Ni2SiSnTi2 in Pmn21, #31 by r2SCAN → density of states N(E) averaged over approximately EF ± 0.4 eV 0.548 states/eV per atom
O8PbRu3 in C2/m, #12 by PBE → density of states N(E) averaged over approximately EF ± 0.4 eV 0.586 states/eV per atom
CGePb2 in P-4m2, #115, P substituting for Ge, P doping level: 25% by PBE+D3(BJ) → density of states N(E) averaged over approximately EF ± 0.4 eV 0.297 states/eV per atom
C8HfNb2Ta4Ti in P-1, #2 by r2SCAN → density of states N(E) averaged over approximately EF ± 0.4 eV 0.304 states/eV per atom, mixing energy relative to TiTa2NbC4 and HfTa2NbC4 in the C2/m structure 3.466 meV/atom
LiCoSc2 in Fm-3m, neutral Sc-on-Li antisite, 32-atom cell by PBEsol → density of states N(E) averaged over approximately EF ± 0.4 eV 0.702 states/eV per atom
O6Sr2TaTi in P4/mmm, #123 by PBE → density of states N(E) averaged over approximately EF ± 0.4 eV 0.217 states/eV per atom
GaInTe2 in R-3m, #166, Cd substituting for In, 1 out of 13 by PBEsol → density of states N(E) averaged over approximately EF ± 0.4 eV 0.387 states/eV per atom
Al3GaZr4 in Pmmm, #47 by PBE → density of states N(E) averaged over approximately EF ± 0.4 eV 0.714 states/eV per atom
6R-CaSi2 in R-3m, Al substituting for Si (site 1 of 2), 25% Al by PBEsol → density of states N(E) averaged over approximately EF ± 0.4 eV 0.301 states/eV per atom
Ni2Pt2GeSi3 in Pm by optB88-vdW → density of states N(E) averaged over approximately EF ± 0.4 eV 0.316 states/eV per atom
ThFe2CSi in Cmcm, neutral Th-on-Fe antisite, 30-atom cell by PBEsol → density of states N(E) averaged over approximately EF ± 0.4 eV 0.677 states/eV per atom
BiPd2Sb in P-6m2, #187, neutral Sb-on-Pd antisite defect, simulation box of 32 atoms by r2SCAN → density of states N(E) averaged over approximately EF ± 0.4 eV 0.453 states/eV per atom
H3RbZn in Pm-3m, #221 by PBEsol → density of states N(E) averaged over approximately EF ± 0.4 eV 0.067 states/eV per atom
Sr2HfRuO6 in I4/m by BLYP → density of states N(E) averaged over approximately EF ± 0.4 eV 0.291 states/eV per atom, spin polarisation near the Fermi level -63.94 %, max. atomic spin moment ms 1.330 μ_B
Al4C5HfZr in R3m, #160, P substituting for C (site 4 of 5), 1 out of 15 by PBEsol → density of states N(E) averaged over approximately EF ± 0.4 eV 0.136 states/eV per atom
MoTe4W in Pm, #6, Sb substituting for Te (site 4 of 8), 1 out of 16 by PBE+D3(BJ) (remark: doubtful: the k-mesh, or the interpolation on it, may be too coarse) → density of states N(E) averaged over approximately EF ± 0.4 eV 0.331 states/eV per atom
O4TiV in Pmn21, #31, Cl substituting for O (next to 1 Ti and 2 V), Cl doping level: 12.5% by LDA → density of states N(E) averaged over approximately EF ± 0.4 eV 0.411 states/eV per atom, spin polarisation near the Fermi level 64.27 %, total spin magnetic moment of the cell 2.938 μ_B, max. atomic spin moment ms 1.309 μ_B
Sr4Bi3 in I-43d, Ge substituting for Bi, 8.33% Ge by PBE+D3(BJ) (remark: doubtful) → density of states N(E) averaged over approximately EF ± 0.4 eV 0.594 states/eV per atom
Mo2ReS8Ti in Pmm2, #25, N substituting for S (next to 2 Mo and 1 Ti), 1 out of 16 by GFN1-xTB (tight binding) → density of states N(E) averaged over approximately EF ± 0.4 eV 0.558 states/eV per atom
Hf3ZrMoWN6 in R3 by optB86b-vdW → density of states N(E) averaged over approximately EF ± 0.4 eV 0.413 states/eV per atom
MgAg3 in Cmmm by LDA → density of states N(E) averaged over approximately EF ± 0.4 eV 0.283 states/eV per atom
TiSi in Cmmm, Nb substituting for Ti, 25% Nb by r2SCAN → density of states N(E) averaged over approximately EF ± 0.4 eV 0.548 states/eV per atom
Al3S4 in I41/amd, #141 by PBE → density of states N(E) averaged over approximately EF ± 0.4 eV 0.230 states/eV per atom
MoReS2Sb in Pm, #6 by PBE → density of states N(E) averaged over approximately EF ± 0.4 eV 0.364 states/eV per atom, mixing energy relative to Mo2SbS2 and Re2SbS2 in the P21/m structure -22.07 meV/atom